[r²SCAN] tetragonal SrRhZnGe2 in #119: optical reflectivity R at 450 nm = 47 %, optical reflectivity R at 550 nm = 39 %, optical reflectivity R at 633 nm = 32 %, optical reflectivity R at 650 nm = 31 %
[r²SCAN] cubic Sc6Ag2CO in #225 (remark: metallic, and in good metals electrons carry most of the heat): bulk/shear modulus ratio = 1.87, P-wave velocity VP = 6.07 km s⁻¹, S-wave velocity VS = 3.39 km s⁻¹, average sound velocity = 3.78 km s⁻¹, ΘD = 432 K, theoretical minimum κL = 1.1 W/mK
[r2SCAN+rVV10] monoclinic Cs2SiSe3 in #12: B0 = 16 GPa
[r²SCAN] monoclinic SrPbGeO5 in #15: atomic volume = 14 Å³ per atom
[r²SCAN] rhombohedral Sr2CaCu9 in #166: real part of the dielectric function at 633 nm = -9.0, imaginary part of the dielectric function at 633 nm = 9.0
[r2SCAN+U+rVV10] MnIn3Br5 in I4/mcm: formation energy relative to the convex hull = 41 meV/atom, ρ_calc = 4.83 g/cm³
[r2SCAN shifted to the HSE06 gap] orthorhombic Na2PH in #63: n (E ∥ a, λ = 589 nm) = 2.44, nb(589 nm) = 2.03, refractive index for 589 nm light polarised parallel to the c-axis = 2.44
[r2SCAN+rVV10] Ba7Bi4O in C2/m: ΔE(VB1–VB2) = 0.14 eV
[r²SCAN] Fe14GaGe in Cmmm: Fe 3d partial density of states at the Fermi level per eV per Fe atom = 0.48, Ga 4s partial density of states at the Fermi level per eV per Ga atom = 0.051, Ga 4p partial density of states at the Fermi level per eV per Ga atom = 0.23, Ge 4s partial density of states at the Fermi level per eV per Ge atom = 0.059, Ge 4p partial density of states at the Fermi level per eV per Ge atom = 0.23
[r²SCAN] Nb2NiZn in P4/mmm: magnitude of e²qQ/h at the Ni site = 8.23 MHz, highest Ni NQR frequency = 4.11 MHz, Vzz at the Zn nucleus = -2.94 ×10²¹ V/m², ηQ(Zn) = 0.00, magnitude of e²qQ/h at the Zn site = 8.67 MHz, highest Zn NQR frequency = 2.60 MHz
[HSE] monoclinic K2Ag(CO3)2 in #12: calculated Eg (direct) = 1.88 eV
[r2SCAN+rVV10] orthorhombic RbIO2Cl2 in #63: electron effective mass along the a axis = 1.0 mₑ, effective electron mass in the c direction = 3.3 mₑ, me*[010] = 19 mₑ